Computed values

Crystal & Space group & System & Functional & Remark & Result \\
\hline
orthorhombic MnFeSn & Pnma & - & HSE06 & - & density of states within about 0.4 eV of the Fermi energy 0.273 states/eV per atom; spin polarization near E$_{F}$ -11.59 %; maximum local spin moment 4.108 μ_B \\
monoclinic In$_{5}$BN$_{5}$Sb & Cm & - & SevenNet-0 (machine-learned potential) & - & lowest q = 0 optical phonon frequency ν$_{opt}$ (minus sign if imaginary) -429.6 1/cm \\
orthorhombic Cu$_{2}$InAlSe$_{4}$ & Aem2 & - & HSE06 & - & theoretical band-gap energy 0.70 eV \\
rhombohedral Sc$_{4}$AgNi$_{2}$Mg & R$\bar{3}$m & - & r2SCAN+rVV10 & - & formation enthalpy -0.24 eV atom⁻¹ \\
trigonal Na$_{2}$ThSb$_{2}$ & P$\bar{3}$m1 & - & HSE06 & - & volume 31.5 Å^3/atom \\
rhombohedral AgCN & R3m & (11$\bar{2}$0) plane strained biaxially by -1% & evGW0@r2SCAN & - & theoretical band-gap energy 6.03 eV \\
CuO2F & C2221 & -3% biaxial strain in the (001) plane & vdW-DF-C09 & - & volume 9.8 Å^3/atom \\
monoclinic AlGaO$_{3}$ & C2/c & (001) plane strained biaxially by -1.6% & PET-OMAD-S (machine-learned potential) & - & volume 9.7 Å^3/atom \\
orthorhombic TiSSe & I2$_{1}$2$_{1}$2$_{1}$ & uniaxial strain ε = +2% along [010] & HSE06 & - & theoretical band-gap energy 1.72 eV \\
Ba3HfZr2As6 & C2/m & - & r²SCAN & - & mean bond length between the As site and its 3 nearest neighbours 2.784 angstrom \\
orthorhombic AgAuBi$_{8}$ & C222 & - & MACE-MPA-0 (machine-learned potential) & - & lowest q = 0 optical phonon frequency ν$_{opt}$ (minus sign if imaginary) 15.01 1/cm \\
tetragonal FePt$_{6}$Ag & I4/mmm & - & r²SCAN & - & net spin moment 0.00 μB per atom \\
rhombohedral ScAgSe$_{2}$ & R$\bar{3}$m & - & rVV10 & - & hole eff. mass (directional harmonic avg.) 0.277 m_0 \\
Hf8GaN4 & I4/m & on the lattice of Ti8GaN4 & r²SCAN & doubtful: the average over energy may be far from the value at the Fermi level itself, and can even change the other way & density of states within about 0.4 eV of the Fermi energy 0.444 states/eV per atom \\
monoclinic Ag$_{4}$In$_{2}$SnSb & Pm & - & r²SCAN & - & formation enthalpy 0.06 eV atom⁻¹ \\
tetragonal Li$_{8}$Hg & I4/mmm & - & GGA-PBEsol & - & volume 18.4 Å^3/atom \\